First-principles data

Task: estimate the DFT (PBEsol) result for a lone Mo adatom on the Cr-alloyed Cu(111) surface, with Cr in 25% of top-layer sites (remark: functionals disagree on its spin; the added element's arrangement is assumed).
Answer: d_min(adatom–Cr) at the lowest-energy adsorption site 1.87 Å, height above the topmost atom of the clean surface at the most stable adsorption site 1.47 Å, Bader charge in the ground-state adsorption site 0.28 e and abs(m_s) of the adatom from Hirshfeld partitioning, lowest-energy adsorption site 0.48 Bohr magnetons